DFT results

According to r2SCAN meta-GGA, CaIr2Zn3 in Cmcm has a Vzz at the Ir nucleus of -38.1 ×10²¹ V/m² and a (Vxx − Vyy)/Vzz at the Ir site of 0.27. At the r2SCAN meta-GGA level, Ba5RhIn in #15 shows a Vzz at the Rh nucleus of -3.22 ×10²¹ V/m², a (Vxx − Vyy)/Vzz at the Rh site of 0.99, a Vzz at the In nucleus of 3.09 ×10²¹ V/m², a (Vxx − Vyy)/Vzz at the In site of 0.45, an In quadrupolar coupling constant CQ (absolute value) of 57.7 MHz and an In NQR frequency ν_NQR (highest line) of 9.46 MHz. At the r2SCAN meta-GGA level, BaIrF6 in #148 shows a Vzz at the Ir nucleus of 45.7 ×10²¹ V/m² and a (Vxx − Vyy)/Vzz at the Ir site of 0.00. At the r2SCAN meta-GGA level, NbNi2Ir in Pmmn shows a Vzz at the Ir nucleus of 16.4 ×10²¹ V/m², a (Vxx − Vyy)/Vzz at the Ir site of 0.28, an Ir quadrupolar coupling constant CQ (absolute value) of 324 MHz and an Ir NQR frequency ν_NQR (highest line) of 164 MHz. At the r2SCAN meta-GGA level, Na3Cd2OsO6 in #12 shows a Vzz at the Os nucleus of -4.45 ×10²¹ V/m², a (Vxx − Vyy)/Vzz at the Os site of 0.27, an Os quadrupolar coupling constant CQ (absolute value) of 92.6 MHz and an Os NQR frequency ν_NQR (highest line) of 46.9 MHz. At the r2SCAN meta-GGA level, LaIrGeN in #129 shows a Vzz at the Ir nucleus of 11.9 ×10²¹ V/m² and a (Vxx − Vyy)/Vzz at the Ir site of 0.00. According to r2SCAN meta-GGA, Zr3Pd2PtIn3 in P-62m has a Vzz at the Pt nucleus of 17.6 ×10²¹ V/m² and a (Vxx − Vyy)/Vzz at the Pt site of 0.00. At the r2SCAN meta-GGA level, Co2AuGe4 in R-3m shows a Vzz at the Co nucleus of -0.23 ×10²¹ V/m², a Co quadrupolar coupling constant CQ (absolute value) of 2.31 MHz, a Co NQR frequency ν_NQR (highest line) of 0.496 MHz, a Vzz at the Au nucleus of -32.6 ×10²¹ V/m² and a (Vxx − Vyy)/Vzz at the Au site of 0.00.